## clean Mo(110) vs. amorphous HfO$_2$ with 6.7 OH/nm², initial uptake of MoO2Cl2 after the inhibitor acetylacetone (enol) (100 Pa; a layer with a one-molecule gap in each cell wherever it stays), p$_{precursor}$ = 10 Pa
transition-state theory on rev-vdW-DF2//r2SCAN+rVV10 (no better than guessing on published processes) results
remark: this method missed its lab check on sticking probabilities; first steps on ideal surfaces, not a film's selectivity; one patch of a glass that a learned potential made; this approach missed its lab check on selectivity; uptake on HfO2 is rough; uptake on Mo(110) may be too high
log10[uptake rate on Mo(110) / uptake rate on HfO$_2$] at 250 °C: 0.9